First-principles data

Crystal; Space group; System; Theory; Remark; Result
MgHfAs2; R3m; (11-20) surface, 5.7 Å film; DFT-PBEsol; -; theoretical Eg 0.0 eV
BaSnZnSb2 (barium tin zinc antimonide); #36; -; DFT-HSE06; -; theoretical Eg 0.0 eV
SrAuSi (strontium gold silicide); #187; Pb(Si) defect, 1 of 8 replaced; DFT-r2SCAN; -; density of electronic states g(E) within roughly 0.4 eV on either side of the Fermi level 0.503 states/eV per atom
Ni7SiAl8; Fd-3m; far pair; LDA (VWN); -; density of electronic states g(E) within roughly 0.4 eV on either side of the Fermi level 0.337 states/eV per atom
Sr2MgRh4As3 (strontium magnesium rhodium arsenide); #21; Ga(As) defect (4-fold site), 1 of 9 replaced; DFT-HSE06; -; density of electronic states g(E) within roughly 0.4 eV on either side of the Fermi level 0.374 states/eV per atom
CsTl2NbTe3Se; #8; -; DFT-HSE06; -; "ρ_calc 5.735 g/cc; mean nearest-neighbor separation 2.849 Å; lattice parameter a 9.260 Å; length of lattice vector b 12.17 Å; c-axis length 7.225 Å; conventional unit-cell parameter β 128.8 degrees"
NbS (niobium sulfide); #164; Ti(Nb) defect, 1 of 18 replaced; r2SCAN+SOC; -; ΔE_sub -1.2 eV
Ti4AgC3; P63/mmc; Au substituting for Ag, 25% Au; OFR2; -; density of electronic states g(E) within roughly 0.4 eV on either side of the Fermi level 0.444 states/eV per atom
Ba2ZnAl2 intermetallic; #12; Hg(Zn) defect, 1 of 7 replaced; DFT (LDA); -; density of electronic states g(E) within roughly 0.4 eV on either side of the Fermi level 0.780 states/eV per atom
ZrPdIn5 intermetallic; #123; Cu(Pd) defect, 1 of 4 replaced; PET-OMat-S (machine-learned potential); -; ΔE_sub 1.4 eV
In4Ga4As3Sb5; #25; As(i)⁰ defect, 32 atoms/cell; DFT-r2SCAN; -; max. displacement of host atoms 1.397 Å
La5Ga4Al intermetallic; #123; -; MACE-MPA-0 (machine-learned potential); without LO-TO splitting; highest optical phonon frequency at Γ 200 cm^-1
PdGeSe3; #12; -; r2SCAN+rVV10; -; E_f -0.3 eV per atom
Zr2Ti3N5; Immm; (010) surface, 6.6 Å film; DFT-PBEsol; -; workfunction 2.7 eV
Fe2Pt3Ni3 intermetallic; #47; Pt(Fe)⁰ defect, 32-atom cell, chemical potentials of the pure elements; DFT-r2SCAN; -; energy of formation 0.9 eV
Hf4C3 (hafnium carbide); #166; (10-11) face, 11.3 Å slab; DFT-PBEsol; -; theoretical Eg 0.0 eV